First-principles data

At the r2SCAN+rVV10 level, a surface O atom (bonded to 2 Hf, and to Ti of the adsorbate; 0.7 Å below the adsorbate-free surface's top heavy atom) beside the adsorbed product of the step O-H* + O-Ti(OiPr)3* → (O)2Ti(OiPr)2* + iPrOH (earlier: Ti(OiPr)4 binds at O-H and loses OiPr as iPrOH) on hydroxylated monoclinic HfO2(-111), with 2.3 terminal OH and 2.3 bridging OH per nm² (coverage 0.76 per nm²) (remark: the product may have lower forms) shows a shortest O–Hf bond length of 2.10 angstrom, a largest bond length d(O–Hf) of 2.13 angstrom and an O–Ti bond length to the adsorbate of 1.94 angstrom.